Computed values

| crystal | system | method | remark | C_Q(¹¹⁵In) [MHz] | quadrupolar asymmetry parameter η$_Q$ |
|---|---|---|---|---|---|
| amorphous InGaZnO$_4$ | In atom (with a share of the trapped electrons; neighbours O at 2.11, 2.18, 2.18 and 2.46 Å; nearest metal In at 2.84 Å; 4.25 Å from the defect) at interstitial H (charge -1; as a hydroxyl; nearest metals Zn at 2.4 Å, Zn at 2.5 Å, In at 2.6 Å, Zn at 3.0 Å and Ga at 3.4 Å) | r2SCAN meta-GGA | such values missed their lab check, which had only other elements; a learned potential made the glass; metals trap two of the electrons, and in HSE06 such forms are almost never as stable as charge +1 | -219 | 0.48 |